## a-Ga2O3 with interstitial O, at the position where it settles into a peroxide moiety at charge 0, one O bridging Ga atoms at 1.95 and 2.01 Å, the other bridging Ga atoms at 2.02 and 2.13 Å
HSE results
remark: a learned potential made the glass; not checked against measurements, and a related check on crystals missed; one site in one model
(0/2-) CTL above the VBM: 1.96 eV